| Compound | Space group | System | Method | Remark | Highest optical phonon frequency at Γ [1/cm] |
|---|---|---|---|---|---|
| HgMg<sub>2</sub>MnTe<sub>4</sub> | P3m1 | - | PBEsol | not the ground state; without LO-TO splitting | 267 |
| BNb<sub>2</sub>P | P6<sub>3</sub>/mmc | - | HSE06 | without LO-TO splitting | 636 |
| cubic hafnium(IV) nitride | - | uniaxial strain ε = +1.5% along [110] | r2SCAN | without LO-TO splitting | 701 |
| C<sub>2</sub>Cr<sub>2</sub>Sr | I4/mmm | (001) plane strained biaxially by +0.5% | HSE06 | without LO-TO splitting | 577 |
| NbSnZr | I4/mmm | (110) plane strained biaxially by +2% | MACE-MPA-0 (machine-learned potential) | without LO-TO splitting | 208 |
| Nb<sub>6</sub>TiZr<sub>2</sub> | Fmmm | at a pressure of 6 GPa | PBEsol | without LO-TO splitting | 199 |
| AgCuSnY<sub>2</sub> | Amm2 | - | r2SCAN | without LO-TO splitting | 187 |
| K2AgOBr | P4/mmm | on the lattice of K2NaOBr | r2SCAN | without LO-TO splitting | 334 |
| BaYPd2Ga2 | P-3m1 | - | PBEsol | without LO-TO splitting | 192 |
| AgAl<sub>2</sub>Zr | P4/mmm | - | r2SCAN | without LO-TO splitting | 314 |
| Mo<sub>3</sub>Nb<sub>4</sub>Pt | Pmmm | - | PBEsol | without LO-TO splitting | 257 |
| GaSSeTl | P6<sub>3</sub>mc | (0001) plane strained biaxially by +1.2% | PET-MAD-S 1.6+D3(BJ) (machine-learned potential) | without LO-TO splitting | 283 |
| Al<sub>4</sub>FePd<sub>3</sub> | P4/mmm | - | SOGGA | without LO-TO splitting | 393 |
| Hg<sub>4</sub>Se<sub>5</sub>TeZn<sub>2</sub> | P3m1 | under biaxial strain of +3% in the (10-10) plane, other dimensions fixed | PBEsol | without LO-TO splitting | 196 |
| InMg<sub>2</sub>N | R-3m | - | SevenNet-l3i5 (machine-learned potential) | without LO-TO splitting | 408 |
| AsGe<sub>2</sub>Hg<sub>2</sub>P<sub>3</sub> | C2 | - | PBEsol | without LO-TO splitting | 366 |